Simulation summary

Calculations on TiNb5 (Cmmm) with r²SCAN yield an imaginary part of the dielectric constant due to interband transitions at 3 eV of 17 and an imaginary part of the dielectric constant due to interband transitions at 5 eV of 16.
Calculations on Pd₃HfMg₂ (Cmmm, No. 65) with r²SCAN yield an imaginary part of the dielectric constant due to interband transitions at 3 eV of 7.0 and an imaginary part of the dielectric constant due to interband transitions at 5 eV of 6.5.
Calculations on Ir₃Hf₂Sc (P4/mmm, No. 123) with r²SCAN yield an imaginary part of the dielectric constant due to interband transitions at 3 eV of 14 and an imaginary part of the dielectric constant due to interband transitions at 5 eV of 16.
With r²SCAN, we obtain for Zn₆AgPt (P-6m2, No. 187) an imaginary part of the dielectric constant due to interband transitions at 3 eV of 14 and an imaginary part of the dielectric constant due to interband transitions at 5 eV of 4.9.